In experiments on unstrained MoN (hexagonal), the density is 9.2 g/cm³ (298 K). We ran GGA-PBE on MoN (space group P6_3/mmc, hexagonal) (-3% biaxial strain in the (0001) plane) and found that its unit-cell parameter a is 2.772 Å, its c-axis lattice parameter is 11.59 Å, its crystallographic density D_x is 9.469 g cm⁻³, its mean distance to the closest neighbouring atom is 2.142 Å, its distance from molybdenum to the closest atom in its first coordination shell is 2.126 Å and its maximum first-shell Mo–neighbour separation r_max is 2.193 Å.